Ga<sub>2</sub>TeSe in P6<sub>3</sub>mc, nanosheet, 3 layers by r²SCAN (remark: doubtful) => ionization energy 5.8 eV
Sb<sub>2</sub>SeTe<sub>2</sub> in P2/m, nanosheet, 3 layers by r2SCAN+D3(BJ) => ionization energy 4.9 eV
BaSe<sub>3</sub> (barium triselenide) in Cmcm, (001)-oriented surface, 5.8 Å film by vdW-DF3-opt1 => ionization energy 4.9 eV
GaAl<sub>2</sub>As<sub>3</sub> in P6<sub>3</sub>mc, (10-10)-oriented surface, 6.9 Å film by LDA => ionization energy 5.4 eV
Ag<sub>2</sub>CdSiS<sub>3</sub>Se in Cm, (010)-oriented surface, 15.7 Å film by WC => ionization energy 5.8 eV
K2MnCl4Br2 in I4/mmm, (101) surface, 22.6 Å film by vdW-DF-C09 => ionization energy 6.2 eV
GeSiC<sub>2</sub> in Ama2, (100)-oriented surface, 7.9 Å film by GGA-PBEsol => ionization energy 4.7 eV
SnBr2 in P-3m1, sheet, 2 layers by MS-PBEl => ionization energy 6.4 eV
SnZnO<sub>2</sub> in P-1, (001)-oriented surface, 22.2 Å film by HLE16 => ionization energy 6.5 eV
GeBiTe<sub>3</sub> in P-31m, nanosheet, 4 layers by r2SCAN+D3(BJ)-ATM => ionization energy 5.1 eV
K2NiF4-type dicalcium silicate, (100)-oriented surface, 7.1 Å film by GGA-PBEsol => ionization energy 4.2 eV
LiCl, (110) film, about 12 Å thick, with Na for the outermost Li by GGA-PBEsol => ionization energy 5.1 eV